First-principles data

* Si2CN4 [Aea2, No. 41], Bi replacing C: r2SCAN meta-GGA minimum Bi–N interatomic distance in charge state -3 2.07 Å, Bi off-site displacement, q = -3 1.02 Å